{"formula": "MgO", "sg": "Fm-3m", "case": "B on Mg's site next to Ga on Mg's site, charge +2, Cs symmetry, local vibrational mode: the highest of 4", "xc": "r2SCAN", "remark": "its lab check passed, but had no case like this", "isotope shift of the harmonic wavenumber (¹⁰B in place of ¹¹B at the defect's B) [cm-1]": 41.9}